DFT results

barium ruthenate (BaRuO3) (P63mc); r2SCAN meta-GGA; lattice constant a 5.753 Å; lattice constant c 5.075 Å; density 6.538 g/cm³; mean distance to the nearest neighbour 2.162 Å; shortest distance from O to its first shell of neighbours 1.993 Å; longest distance from O to its first shell of neighbours 2.007 Å
tin(IV) sulfide (SnS2) (R-3m), 3 GPa; r²SCAN+D3(BJ); lattice constant a 3.621 Å; lattice constant c 50.54 Å; density 4.761 g/cm³; mean distance to the nearest neighbour 2.550 Å; shortest distance from S to its first shell of neighbours 2.550 Å; longest distance from S to its first shell of neighbours 2.551 Å [experiment: SnS2 (rhombohedral R-3m) at ambient pressure: a = 3.64, c = 53 Å; SnS2 (α) at ambient pressure: density 4.5 g/cm³]
Cu3 Ti1 (Fm-3m); r2SCAN meta-GGA; lattice constant a 5.872 Å; density 7.826 g/cm³; mean distance to the nearest neighbour 2.542 Å
Ca2 Mn1 S3 (C2/m), 6 GPa; DFT (PBEsol); lattice constant a 6.550 Å; lattice constant b 3.762 Å; lattice constant c 9.108 Å; density 3.422 g/cm³; mean distance to the nearest neighbour 2.622 Å; shortest distance from Ca to its first shell of neighbours 2.714 Å